When the gallium–gallium complex (Ga_As–Ga_As) in gallium arsenide (GaAs) (charge +1, spin 1/2, about Cs symmetry, nucleus: As with 4 Ga at 2.45 to 2.47 Å, 3.39 Å from the atom with the most spin, mean of 2 alike) is calculated with hybrid DFT (HSE06) (remark: the ground state is unsure; the isotropic part lacks core polarization; in a test radical the isotropic part was over 25% off the all-electron value), the ⁷⁵As A-tensor principal value closest to zero is 23.3 MHz, the intermediate-magnitude principal value of the ⁷⁵As hyperfine tensor is 25.7 MHz and the principal HFCC A(⁷⁵As), greatest in magnitude is 93.0 MHz.